Q: What does SevenNet-0+D3(BJ) (machine-learned potential) give for a (10-10) slab of rhombohedral ordered Ba0.5Ca0.5F (R-3m) (6.3 Å slab)?
A: The surface energy is 0.36 J/m2.